HSE06 ΔSCF on r2SCAN geometries predicts that an In atom (with a share of the trapped electrons; neighbours O at 2.12, 2.13 and 2.13 Å; nearest metal Zn at 2.58 Å; 3.79 Å from the defect) at an O vacancy holding one H (charge -1; as H on metal; the missing O was bonded to 1 Ga and 2 Zn; nearest metals Zn at 1.8 Å, Zn at 2.5 Å, Ga at 2.7 Å, Zn at 3.4 Å and Ga at 3.8 Å) in amorphous InGaZnO4 of low density (5.53 g/cm³) (remark: not checked against measurements; a learned potential made the glass; metals trap two of the electrons, and in HSE06 such forms are almost never as stable as charge +1; without the cell's charged background, about 0.2 eV higher per unit of positive charge) has a ΔBE(In 3d) relative to the In mean in the defect-free film of -0.56 eV.